{"formula": "Nb3WC2N2", "sg": "Pmm2", "xc": "PET-OMat-S (machine-learned potential)", "lowest optical phonon frequency at Γ (imaginary shown as negative) [cm^-1]": -96.56}
{"formula": "rhombohedral LaH₂I", "sg": "R3̄m, #166", "xc": "LDA", "average volume per atom [Å³ per atom]": 19.4}
{"formula": "orthorhombic NbCo₅", "sg": "Cmmm, #65", "xc": "SOGGA11", "density of states within about 0.4 eV of the Fermi energy [states/eV per atom]": 1.284, "spin polarization near the Fermi level [%]": -29.65, "maximum site-projected spin moment [μ_B]": 1.209}
{"formula": "monoclinic Cd₄Zn₂SeS₃Te₂", "sg": "C2, #5", "case": "(001)-plane biaxial strain: -4.5%", "xc": "HSE", "largest Se–ligand distance in the first coordination shell [Å]": 2.627, "strain component in the direction normal to (001) [%]": 5.506}